DFT results

1. MnFe4SiB2 (No. 140): DFT-r2SCAN bulk modulus B0 207 GPa
2. C16H10CdCl2N10S2 (No. 2): r²SCAN+rVV10 bulk modulus B0 13 GPa
3. Sr3LaPt8 (No. 160): DFT-r2SCAN bulk modulus B0 136 GPa
4. La14YAl (No. 123): DFT-r2SCAN bulk modulus B0 26 GPa